Calculated properties

| Crystal | Symmetry | System | Theory | Theoretical band gap [eV] |
|---|---|---|---|---|
| tetragonal SiTiV2 | P42/mmc | - | PBEsol | 0.00 |
| cubic Bi11Fe12K4NaO38 | F-43m | - | HSE06+D3 | 2.69 |
| SrInSi | Pnma | no spin | r²SCAN | 0.00 |
| cubic MgMo2O4 | Fd-3m | - | r²SCAN | 1.44 |